Calculated properties

Cd6TeS5 [Cm] | HSE06+D3(BJ) | lowest Γ-point phonon frequency excluding acoustic modes (imaginary reported as negative) 46.86 1/cm
As4S5 [P21/m] | HSE06+D3(BJ) | lowest Γ-point phonon frequency excluding acoustic modes (imaginary reported as negative) 34.90 1/cm
ordered Ge0.7Si0.3 [R3m] | PET-OMAD-S (machine-learned potential) | lowest Γ-point phonon frequency excluding acoustic modes (imaginary reported as negative) 48.84 1/cm
CuAuBa2 [R3m], uniaxial strain ε = -1.2% along [1-100] | PET-OMAD-S (machine-learned potential) | lowest Γ-point phonon frequency excluding acoustic modes (imaginary reported as negative) 48.03 1/cm
O [Cmcm], pressure: 3 GPa | rVV10 | lowest Γ-point phonon frequency excluding acoustic modes (imaginary reported as negative) 142.8 1/cm
ZnSiN2 [I-42d] | HSE06 | lowest Γ-point phonon frequency excluding acoustic modes (imaginary reported as negative) 188.3 1/cm
GaRu2Ti3 [P4/mmm] | HSE06 | lowest Γ-point phonon frequency excluding acoustic modes (imaginary reported as negative) 123.6 1/cm
Cu3Au-type SnNi3, uniaxial strain ε = +0.8% along [001] | HSE06 | lowest Γ-point phonon frequency excluding acoustic modes (imaginary reported as negative) 140.7 1/cm